Calculated properties

## substitutional Hf on an In site near the amorphous HfO₂/amorphous In₂O₃ interface, layer: amorphous In₂O₃, distance from interface 1: 3.0 Å, bonded atoms: 6 O
HISS results
remark: one site in one model; includes a wider rearrangement of the stack; involves a charge at which the stack's own anions bond to each other; not converged with the cell's size
(+3/+1) charge transition level above the VBM of amorphous In₂O₃: 1.56 eV